Computed values

HSE06 gives Hf on Al's site next to a vacancy of Al in alpha-Al2O3 (space group R-3c) (charge +1, spin 3/2, about C1 symmetry, nucleus: O with 4 Al at 1.87 to 1.99 Å, 4.85 Å from the atom with the most spin) (remark: the ground state is unsure) a principal component of A(¹⁷O) with the smallest absolute value of -2.02 MHz, a ¹⁷O A-tensor eigenvalue of intermediate magnitude of -2.18 MHz, a ¹⁷O principal hyperfine coupling constant (largest in magnitude) of -26.2 MHz and a core contribution to the ¹⁷O Fermi contact term of 6.57 MHz.

HSE06 predicts that Cd on Ti's site in tetragonal SrTiO3 (space group I4/mcm) (charge -1, spin 1/2, about C1 symmetry, nucleus: O with 1 Ti at 1.91 Å, 1 Cd at 2.22 Å and 2 Sr at 2.45 to 2.51 Å, 2.24 Å from the atom with the most spin) (remark: this charge is never the stable one; some of the distortion may be the host's own) has a principal component of A(¹⁷O) with the smallest absolute value of 24.0 MHz, a ¹⁷O A-tensor eigenvalue of intermediate magnitude of 24.9 MHz, a ¹⁷O principal hyperfine coupling constant (largest in magnitude) of -181 MHz and a core contribution to the ¹⁷O Fermi contact term of 59.3 MHz.

HSE06 gives F_O-Vac_O in hafnon (hafnium(IV) silicate) (charge 0, spin 1/2, about Cs symmetry, nucleus: O with 1 Si at 1.63 Å and 2 Hf at 2.13 to 2.24 Å, 2.97 Å from the atom with the most spin) (remark: this charge is never the stable one) a principal component of A(¹⁷O) with the smallest absolute value of -5.62 MHz, a ¹⁷O A-tensor eigenvalue of intermediate magnitude of -5.70 MHz, a ¹⁷O principal hyperfine coupling constant (largest in magnitude) of -9.40 MHz and a core contribution to the ¹⁷O Fermi contact term of 0.66 MHz.

HSE06 gives Al on Hf's site next to W on Hf's site in HfZrO4 (space group Pc) (polar orthorhombic phase, Hf and Zr in alternate (001) planes, charge -2, spin 3/2, about C1 symmetry, nucleus: O with 1 Zr at 2.11 Å, 1 W at 2.13 Å and 1 Hf at 2.14 Å, 2.13 Å from the atom with the most spin) a principal component of A(¹⁷O) with the smallest absolute value of -1.14 MHz, a ¹⁷O A-tensor eigenvalue of intermediate magnitude of 1.62 MHz, a ¹⁷O principal hyperfine coupling constant (largest in magnitude) of 5.18 MHz and a core contribution to the ¹⁷O Fermi contact term of 1.18 MHz.

HSE06 predicts that Ca_Hf-Nb_Hf in m-hafnium(IV) oxide (charge -2, spin 1/2, about C1 symmetry, nucleus: O with 1 Nb at 2.03 Å and 2 Hf at 2.06 to 2.11 Å, 2.03 Å from the atom with the most spin) has a principal component of A(¹⁷O) with the smallest absolute value of -4.38 MHz, a ¹⁷O A-tensor eigenvalue of intermediate magnitude of 6.15 MHz, a ¹⁷O principal hyperfine coupling constant (largest in magnitude) of 7.80 MHz and a core contribution to the ¹⁷O Fermi contact term of 1.31 MHz.

HSE06 predicts that a Hg_Mg center in MgO (magnesium monoxide) (space group Fm-3m) (charge +2, spin 1, about Oh symmetry, nucleus: O with 5 Mg at 2.13 to 2.16 Å and 1 Hg at 2.15 Å, 2.15 Å from the atom with the most spin, mean of 6 alike) has a principal component of A(¹⁷O) with the smallest absolute value of 2.36 MHz, a ¹⁷O A-tensor eigenvalue of intermediate magnitude of 2.36 MHz, a ¹⁷O principal hyperfine coupling constant (largest in magnitude) of -60.8 MHz and a core contribution to the ¹⁷O Fermi contact term of 17.6 MHz.

HSE06 predicts that C_O-Si_Zr in monoclinic zirconium(IV) oxide (space group P21/c) (charge +1, spin 1/2, on the O site with 4 Zr at a mean 2.21 Å, about C1 symmetry, nucleus: O with 1 C at 1.43 Å and 3 Zr at 2.14 to 2.41 Å, 1.43 Å from the atom with the most spin) (remark: this charge is never the stable one) has a principal component of A(¹⁷O) with the smallest absolute value of 4.41 MHz, a ¹⁷O A-tensor eigenvalue of intermediate magnitude of 6.81 MHz, a ¹⁷O principal hyperfine coupling constant (largest in magnitude) of -53.5 MHz and a core contribution to the ¹⁷O Fermi contact term of 15.3 MHz.

HSE06 gives F_O-Vac_O in tetragonal germanium(IV) oxide (charge 0, spin 1/2, about C2v symmetry, nucleus: O with 3 Ge at 1.84 to 1.99 Å, 1.99 Å from the atom with the most spin, mean of 4 alike) a principal component of A(¹⁷O) with the smallest absolute value of -62.4 MHz, a ¹⁷O A-tensor eigenvalue of intermediate magnitude of -62.9 MHz, a ¹⁷O principal hyperfine coupling constant (largest in magnitude) of -84.8 MHz and a core contribution to the ¹⁷O Fermi contact term of 4.88 MHz.